Calculated properties

- HfZr5N8 in R-3m: DFT (LDA) (remark: doubtful: it includes the strain energy of another functional's geometry) enthalpy of mixing ΔH<sub>mix</sub> from the Fd-3m end members Hf<sub>3</sub>N<sub>4</sub> and Zr<sub>3</sub>N<sub>4</sub> -2.603 meV atom⁻¹